First-principles data

FeHf₆Si₂ (No. 189) / r2SCAN / plasma frequency ωp: 3.05 eV / rms Fermi velocity ⟨v_F²⟩^(1/2): 2.98 ×10⁵ m/s / ρλ: 17.4 ×10⁻¹⁶ Ω m² / minimum plasma frequency: 2.25 eV / largest intraband plasma frequency: 4.21 eV / resistivity scaling figure of merit ρλ for the best axis: 9.93 ×10⁻¹⁶ Ω m²
rock-salt HgSe / r2SCAN / plasma frequency ωp: 5.20 eV / rms Fermi velocity ⟨v_F²⟩^(1/2): 6.47 ×10⁵ m/s / ρλ: 13.7 ×10⁻¹⁶ Ω m²